First-principles data

With r2SCAN+rVV10, we obtain for a surface Rh atom (bonded to H and 9 Rh; 0.1 Å above the adsorbate-free surface's top heavy atom) beside intact adsorbed SiMe4 on bare Rh(111) (coverage 1.01 per nm²) a rhodium–hydrogen bond length of 1.97 Å, a minimum bond distance r_min(Rh–Rh) of 2.68 Å and a longest Rh–Rh bond of 2.71 Å.